Computed values

aqueous-phase H2O2/HCl oxidation of the Si–Si bond in a SiH2(OH)-SiH3 cluster representing silicon, 3 extra explicit H2O, preassociated etchant at 1 mol/L, multistep oxidation by ωB97M-V/SMD//B3LYP-D4 (remark: this method missed its lab check) => gas-phase electronic part of the Gibbs energy barrier at 25 °C 59.6 kJ/mol, continuum solvation part of the Gibbs energy barrier at 25 °C -11.6 kJ/mol, zero-point part of the Gibbs energy barrier at 25 °C -2.9 kJ/mol, thermal enthalpy part of the Gibbs energy barrier at 25 °C 1.6 kJ/mol, entropic (-TΔS) part of the Gibbs energy barrier at 25 °C 46.5 kJ/mol